Simulation summary

formula & symmetry & system & method & remark & total spin moment m$_s$ of the cell [Bohr magnetons] & maximum spin magnetic moment on a single atom [Bohr magnetons] \\
\hline
trigonal SnHfS$_3$Se & P3m1 & sulfur-site bromine (site 2 of 3), 1 in every 12 substituted & PBE+D3(BJ) & doubtful & 0.331 & 0.048 \\
trigonal Al$_2$InScN$_4$ & P3m1 & neutral missing scandium atom, periodic cell with 32 atoms & PBE & doubtful: the moment doesn't fit the electron count, so bands are partly filled on this k-mesh & 1.915 & 0.377 \\
β-silicon nitride & P6$_3$/m & silicon-site aluminum, 1 in every 12 substituted & PBE & doubtful: the moment doesn't fit the electron count, so bands are partly filled on this k-mesh & 0.778 & 0.135 \\
zinc indium sulfide & - & neutral missing zinc atom in a sheet, periodic cell with 28 atoms & rVV10 & doubtful: the moment doesn't fit the electron count, so bands are partly filled on this k-mesh & 1.882 & 0.370 \\
monoclinic Al$_2$GaN$_3$ & Cm & neutral missing gallium atom (site 2 of 2), periodic cell with 24 atoms & PBE & - & 3 & 0.493 \\
cubic GeSi$_7$ & P$\bar{4}$3m & neutral missing silicon atom (next to 1 Ge and 3 Si), periodic cell with 32 atoms & PBEsol & doubtful: the moment doesn't fit the electron count, so bands are partly filled on this k-mesh & 0.519 & 0.041 \\
Sc2BiO4Cl & P4/mmm & P substituting for O, 25% P & MS2 & doubtful: the moment doesn't fit the electron count, so bands are partly filled on this k-mesh & 0.753 & 0.218 \\
tetragonal In$_3$P$_2$As & I$\bar{4}$m2 & neutral interstitial phosphorus, periodic cell with 30 atoms & PBE & - & 0.946 & 0.146 \\
monoclinic SnZrGeSiO$_8$ & Pm & oxygen-site nitrogen (next to 2 Ge and 1 Sn), doped with 12.5% nitrogen & MS2 & - & 1 & 0.604 \\
tetragonal Al$_2$Ga$_3$N$_5$ & I$\bar{4}$m2 & aluminum-site zinc, doped with 25% zinc & PBEsol & doubtful & 0.271 & 0.038 \\
TiSi4C5 & R3m & N substituting for C (site 4 of 5), 6.67% N & PBEsol & doubtful & 1.001 & 0.206 \\
Cs2PtCl6 & Fm-3m & Se substituting for Cl, 1 in 24 & LDA & - & 1 & 0.818 \\
monoclinic Zn$_2$Pb$_4$SeTe$_5$ & Pm & tellurium-site phosphorus (site 4 of 5), doped with 20% phosphorus & HSE03 & doubtful & 0.333 & 0.074 \\
cubic SnZn$_4$SiO$_8$ & F$\bar{4}$3m & oxygen-site nitrogen (1-fold site), 1 in every 32 substituted & r2SCAN+rVV10 & - & 1 & 0.393 \\
Ga8Te2Se3S3 & P3m1 & Ge substituting for Ga (site 2 of 8), 1 in 24 & LDA & doubtful & 0.001 & 0.000 \\
trigonal Hg$_3$Cd$_3$S$_2$Se$_4$ & P3m1 & selenium-site antimony (site 2 of 4), doped with 25% antimony & r²SCAN & doubtful & 0.251 & 0.093 \\